Simulation summary

With r2SCAN+rVV10, we obtain for a C atom (in C6H20HfLaN3O2; bonded to 3 H and N; one of 5 alike) of the adsorbed product of the step La-O-H* + Hf(NMe2)4 → La-O-Hf(NMe2)3* + HNMe2 (earlier: LaCp3 binds at O-H and loses Cp as CpH, then H2O replaces the grafted group's Cp with OH, releasing CpH (twice)) on OH-terminated α-cristobalite SiO$_2$(101) bearing 4.9 single Si–OH groups per square nanometer (surface coverage 0.61 nm⁻²) (remark: the product may have lower forms) a shortest C-H bond distance of 1.09 Å, a maximum C–H bond length of 1.10 Å, a bonded C–N distance of 1.45 Å and a vertical position with respect to the top non-H surface atom prior to adsorption of 2.9 Å.